Simulation summary

[r2SCAN+rVV10] hydroxylated β-Ga2O3(010) surface (5.8 terminal OH nm⁻², 5.8 bridging OH nm⁻²), reaction O-H* + Ti(OiPr)4 → O-Ti(OiPr)3* + iPrOH (first ligand exchange), cell cross-section 1.37 nm² parallel to the surface (remark: crowded by its periodic images): Bader charge on the reacting H atom in the transition state = 0.63 e, Bader charge on the reacting Ti atom in the transition state = 2.33 e
[r2SCAN+rVV10] hydroxylated α-Al2O3(0001), with 15.3 bridging OH per nm², reaction O-H* + In(acac)3 → O-In(acac)2* + Hacac (first ligand exchange), calculated in a cell of 1.37 square nanometers (remark: crowded by its periodic images; charges from the smooth valence density): net Bader charge of the reacting H at the TS = 0.69 e, net Bader charge of the reacting In at the TS = 2.05 e